Calculated properties

AuNi$_4$Ti (space group F$\bar{4}$3m, cubic), neutral H interstitial (H$_{i}$), 24 atoms per supercell, pure elements as reference; HSE (remark: doubtful: it includes the strain energy of another functional's geometry); ΔE$_f$ 0.22 eV
AlNb$_4$C$_2$As (space group P$\bar{6}$m2, hexagonal), neutral Al on the As site (Al$_{As}$), 32-atom supercell; SCAN; electronic DOS in a window of about ±0.4 eV centered on the Fermi energy 0.347 states/eV per atom
Ni$_3$Sr$_2$ (space group Immm, orthorhombic), (100) surface plane, 4.2 Å slab; LDA; electronic DOS in a window of about ±0.2 eV centered on the Fermi energy 1.938 states/eV per atom
Al$_3$AuCa$_3$Ge$_2$ (space group P31m, trigonal), neutral Ca vacancy defect (Vac$_{Ca}$), 27 atoms per supercell, pure elements as reference; HSE (remark: doubtful: it includes the strain energy of another functional's geometry); ΔE$_f$ 2.85 eV
SnNi$_4$Sr$_2$As$_3$ (space group P$\bar{4}$m2, tetragonal), Pb at the Sn position (Pb$_{Sn}$), sublattice concentration 1/4; GGA-PBEsol; electronic DOS in a window of about ±0.4 eV centered on the Fermi energy 0.630 states/eV per atom
Ga$_2$Ag$_3$Ca (space group P6/mmm, hexagonal), Al at the Ga position (Al$_{Ga}$), sublattice concentration 1/12; MS1; substitution energy E$_{sub}$ -0.11 eV
RhBaGe$_3$ (space group I4mm, tetragonal), (100) surface plane, 6.8 Å slab; LDA; electronic DOS in a window of about ±0.2 eV centered on the Fermi energy 0.486 states/eV per atom
BiF2Cl (space group Cmcm), (001) surface, 14.3 Å film; vdW-DF3-opt1 (remark: doubtful: it includes the strain energy of another functional's geometry); surface energy σ 0.45 J/m2
Pb3SnSe4, (110) film, about 12 Å thick ({100} on the underlying cubic axes), with Ge for the outermost Sn; HISS; IP 4.79 eV
ZrY$_2$P$_3$ (space group I4/mmm, tetragonal); OFR2 (remark: doubtful: the average over energy may be far from the value at the Fermi level itself, and can even change the other way); electronic DOS in a window of about ±0.4 eV centered on the Fermi energy 0.289 states/eV per atom
GaZr$_3$C (space group Cmcm, orthorhombic); SevenNet-l3i5 (machine-learned potential); θ$_D$ from elastic constants 337.5 K
Al$_3$Mn$_4$, (001)-oriented slab, ≈10-Å-thick layer, film plane {100} in the underlying cubic frame, outermost Al exchanged for Ga; LDA (remark: doubtful); WF 4.14 eV
YZrSe3 (space group P21/m); r2SCAN+SOC; enthalpy of formation -1.80 eV/atom
IrCoLaGe$_2$ (space group I$\bar{4}$m2, tetragonal), (100) surface plane, 8.2 Å slab; HSE; WF 4.12 eV
AlCuIrZr (space group F$\bar{4}$3m, cubic); PET-OMat-S (machine-learned potential); cell volume per atom 15.8 Å^3/atom
MgCa$_2$O$_3$ (space group Immm, orthorhombic), P at the O position (P$_{O}$) (site 2 of 2), sublattice concentration 1/15; r²SCAN; net magnetic moment of the simulation cell (spin only) 1 Bohr magnetons; largest on-site spin moment 0.418 Bohr magnetons